3R-type bilayer BN with stacking sequence Ab-Bc, out-of-plane pressure of 8 GPa, stacking labeled bottom to top, anions in uppercase by rev-vdW-DF2 (remark: not checked against measurements; sensitive to the choice of valence shells) → d_int (distance between the layers' facing atomic planes) 2.895 Å
AcBbA BcCaB-stacked α-In2Se3 bilayer with the fourfold-coordinated sides facing inward, out-of-plane pressure of 1 GPa, stacking labeled bottom to top, anions in uppercase by optB86b-vdW (remark: not checked against measurements; a layer's own planes slip at some shifts, so it may keep its form only by symmetry; sensitive to the choice of valence shells) → d_int (distance between the layers' facing atomic planes) 2.849 Å